Simulation summary

amorphous In-Ga-Zn oxide (In:Ga:Zn = 2:3:1), O atom (bonded to 1 In, 2 Ga and 1 Zn; 2.41 Å from the defect) at an O vacancy with one H 2.1 Å away (charge -1; as H on metal; the missing O was bonded to 1 In and 2 Ga; the metals nearest to the vacant site are Ga at 1.6 Å, Ga at 1.6 Å, In at 2.3 Å, Ga at 3.5 Å and Ga at 3.8 Å) / LAK on r2SCAN geometries (remark: such values missed their lab check; a learned potential made the glass; metals trap two of the electrons, and in HSE06 such forms are almost never as stable as charge +1; the sign means little, as η is near 1) / NQCC C_Q for ¹⁷O: 1.72 MHz